{"compound": "GaP", "system": "chromium substitutional on gallium, charge 0, spin 3/2, about C3v symmetry, nucleus: Cr with 4 P at 2.36 to 2.38 Å, part of the defect and with the most spin", "method": "r²SCAN on HSE06 geometries", "remark": "not checked against measurements", "⁵³Cr quadrupolar coupling constant CQ [MHz]": 28.6}
{"compound": "baddeleyite (ZrO2)", "system": "chromium substitutional on zirconium, charge +1, spin 1/2, about C1 symmetry, nucleus: Cr with 6 O at 1.62 to 2.28 Å, part of the defect and with the most spin", "method": "PBEsol on HSE06 geometries", "remark": "not checked against measurements", "⁵³Cr quadrupolar coupling constant CQ [MHz]": -28.2}
{"compound": "ordered Hf0.5Zr0.5O2", "space_group": "Pc, monoclinic", "system": "chromium substitutional on hafnium, polar orthorhombic phase, Hf and Zr in alternate (001) planes, charge -1, spin 3/2, about C1 symmetry, nucleus: Cr with 6 O at 1.94 to 2.21 Å, part of the defect and with the most spin", "method": "PBEsol on HSE06 geometries", "remark": "not checked against measurements", "⁵³Cr quadrupolar coupling constant CQ [MHz]": -6.20}